monoclinic hafnium molybdate [C2/c]; DD-r²SCANH+SOC; calculated energy gap 5.31 eV
BaSrZn$_4$ [P6/mmm], fixed BaSrAu$_4$ cell; DFT-PBEsol; calculated energy gap 0.00 eV
NaAuF2 [R-3m]; GW (G₀W₀@PBEsol); calculated energy gap 3.04 eV
Al$_8$P$_5$Sb$_3$ [Pm]; B1WC; calculated energy gap 1.19 eV